Sc₂Co₂Zn in Immm, no. 71
functional: rev-vdW-DF2
remark: doubtful: it includes the strain energy of another functional's geometry
ΔEf: -0.4 eV/atom

Re2STe3 in P-1, P substituting for S, 1 in 6
functional: HSE06+D3(BJ)
calculated energy separation between the highest filled and lowest empty states: 0.000 eV
calculated max. energy gap near EF: 0.539 eV